[r2SCAN+rVV10] Sn₄Se₃S₂(31-2) surface (space group C2/m, #12), S termination above Sn₄Se₃: isotropic surface stress f (tensile positive) = -0.5 N/m
[DFT (r2SCAN)] Sr₃In₁₁ intermetallic (space group Immm, #71), (011) surface plane, a half layer of In termination above In and Sr: isotropic surface stress f (tensile positive) = 1.0 N/m
[DFT (r2SCAN)] dicobalt boride(001) surface (space group Pnma, #62), Co termination above B: isotropic surface stress f (tensile positive) = 2.0 N/m
[DFT (r2SCAN)] L21 Cu₂TiIn(111) surface, a half layer of In termination above Cu: isotropic surface stress f (tensile positive) = 2.6 N/m